Calculated properties

At the r²SCAN level, an In atom (bonded to 6 O; 3.38 Å from the defect) at interstitial H (charge -1; as a hydroxyl; nearest metals In at 2.3 Å, In at 2.6 Å, In at 2.7 Å, In at 2.9 Å and In at 3.0 Å) in amorphous In$_2$O$_3$ (remark: such values missed their lab check, which had only other elements; a learned potential made the glass; metals trap two of the electrons, and in HSE06 such forms are almost never as stable as charge +1; includes a lasting rearrangement of the glass) shows an indium-115 quadrupolar coupling C_Q of 148 MHz and an EFG asymmetry parameter η of 0.84. According to HSE06 on r2SCAN geometries, an In atom (bonded to 5 O; to 4 O without the defect; 1.99 Å from the defect) at an O vacancy (charge +2; the missing O was bonded to 1 In and 2 Ga; nearest metals Ga at 1.9 Å, In at 2.0 Å, Ga at 2.2 Å, In at 2.9 Å and Ga at 3.6 Å) in amorphous In-Ga-Zn oxide (In:Ga:Zn = 2:3:1) (remark: such values missed their lab check, which had only other elements; a learned potential made the glass; includes a lasting rearrangement of the glass; the sign means little, as η is near 1) has an indium-115 quadrupolar coupling C_Q of 211 MHz. According to LAK on r2SCAN geometries, an In atom (bonded to 6 O; 3.71 Å from the defect) at interstitial H (charge -1; as H on metal; nearest metals In at 1.9 Å, In at 1.9 Å, Ga at 2.3 Å, In at 3.2 Å and Ga at 3.3 Å) in amorphous indium gallium oxide with an atomic In:Ga ratio of 2:1 (remark: such values missed their lab check, which had only other elements; a learned potential made the glass; usually not the lowest form at this charge) has an indium-115 quadrupolar coupling C_Q of -74 MHz. At the r²SCAN level, an In atom (bonded to 4 O; to 5 O without the defect; 4.00 Å from the defect) at interstitial H (charge -1; as a hydroxyl; nearest metals In at 2.6 Å, In at 2.6 Å, In at 2.9 Å, In at 3.2 Å and In at 3.5 Å) in amorphous In-Ga oxide (In:Ga = 3:1) (remark: such values missed their lab check, which had only other elements; a learned potential made the glass; metals trap two of the electrons, and in HSE06 such forms are almost never as stable as charge +1; the sign means little, as η is near 1) shows an indium-115 quadrupolar coupling C_Q of 283 MHz and an EFG asymmetry parameter η of 0.93.